DFT (LDA) gives a neutral S-on-Te antisite (S_Te) (site 1 of 7) in W4STe7 (#156) (36-atom cell, from the pure elements) (remark: doubtful: it includes the strain energy of another functional's geometry) a ΔEf of -1.10 eV. DFT (r2SCAN) gives the (100) facet of GaNiPt4 (#65) (7.8 Å film) a ⟨dNN⟩ of 2.585 Å, a separation of the film's two opposite outermost atomic planes of 6.103 Å and a minimum nearest-neighbour distance of 2.566 Å. DFT-PBEsol predicts that AlIrZrMg (#216) has a bulk elastic modulus of 151 GPa. DFT-PBEsol gives the (100) facet of IrTiSr (#129) (10.7 Å film) a density of states within about 0.2 eV of the Fermi energy of 1.179 states/eV per atom. DFT (r2SCAN) gives the (100) facet of Sc3Se2S (#71) (3.7 Å film) a workfunction of 3.19 eV. HSEsol+SOC gives La2RhSe (R-3m) a density of states within about 0.2 eV of the Fermi energy of 0.545 states/eV per atom and a mean magnitude of the group velocity on the Fermi surface of 4.767 10⁵ m/s. DFT-PBEsol predicts that the (110) surface of ZrTiFe2 (P4/mmm) (8.5 Å film) has a workfunction of 4.22 eV. rev-vdW-DF2+SOC predicts that the (11-20) facet of PtCoFe (#187) (4.1 Å film) has a net magnetization of 1.73 μB per atom. PBEsol+D3 predicts that the (100) surface of BaMgO2 (P4/nmm) (9.8 Å film) (remark: doubtful: it includes the strain energy of another functional's geometry) has a surface energy of 1.17 J/m². DFT (r2SCAN) gives the (010) facet of aluminum oxide (#14) (18.0 Å film) a surface energy of 1.33 J/m². In the lab, Al2O3 (phase not stated) shows a mean surface energy of 0.905 J/m² (polycrystal). DFT (r2SCAN) predicts that FeCoPdNi (P4mm) has a density of states within about 0.2 eV of the Fermi energy of 0.750 states/eV per atom, a mean magnitude of the group velocity on the Fermi surface of 3.766 10⁵ m/s, a spin polarization near the Fermi level of -61.71 % and a highest spin moment of any atom of 3.021 μB. DFT (LDA) gives a Pb substitutional on Bi (Pb_Bi) (site 2 of 2) in Bi2Ag2O2SSe (#99) (1 in 8) (remark: doubtful: it includes the strain energy of another functional's geometry) a ΔE_sub of 0.40 eV. DFT (r2SCAN) predicts that La6NO5 (#12) has a density of states within about 0.4 eV of the Fermi energy of 0.426 states/eV per atom. HISS predicts that the (010) facet of Ga4InAs4Sb (#8) (6.2 Å film) has a computed E_gap of 1.03 eV. DFT-PBEsol gives Zn3Cu2Rh2 (#166) an elastic stiffness coefficient c33 of 282.1 GPa, an elastic stiffness coefficient c44 of 37.97 GPa and an isotropic Poisson ratio (VRH) of 0.372. rVV10 gives a Sb substitutional on Te (Sb_Te) (site 4 of 4) in V3TaTe8 (#187) (1 in 24) a ΔE_sub of 0.79 eV. DFT-PBEsol gives a neutral Al-on-Au antisite (Al_Au) (13-fold site) in Al2Au8Mg (#2) (33-atom cell, from the pure elements) a ΔEf of -0.29 eV. DFT (r2SCAN) gives GaPd2Y3 (#123) a density of states within about 0.4 eV of the Fermi energy of 0.541 states/eV per atom. r2SCAN+D3(BJ)-ATM predicts that a neutral Ga vacancy (site 3 of 3) in Sc2In3Ga3N8 (Cm) (32-atom cell, from the pure elements) (remark: doubtful: the cell, or its vacuum, may be too small for this result) has a ΔEf of 6.85 eV. r2SCAN+D3(BJ) gives Br substituting for Se in NbSn4S8Se2 (P-3m1) (1 in 6) an a of 3.652 Å, a c lattice constant of 29.95 Å, an average nearest-neighbor distance at the 3-coordinate dopant site of 2.860 Å and a per-atom volume change ΔV/V0 of 0.680 %. N12 predicts that a Bi substitutional on Se (Bi_Se) in a sheet of Mo2SSeTe2 (1 in 6) (remark: doubtful: it includes the strain energy of another functional's geometry) has a ΔE_sub of 2.01 eV. MACE-MPA-0+D3(BJ) (machine-learned potential) predicts that a neutral P-on-Al antisite (P_Al) (site 2 of 3) in Al3In4P7 (#160) (42-atom cell, from the pure elements) has a ΔEf of 2.48 eV. DFT (r2SCAN) gives CdAg2SiS3Te (#8) an a of 8.237 Å, a cell length b of 7.939 Å and a c lattice constant of 7.136 Å. hybrid DFT (HSE06) gives the (110) facet of Ir3Ru (#123) (9.5 Å film) a computed E_gap of 0.00 eV.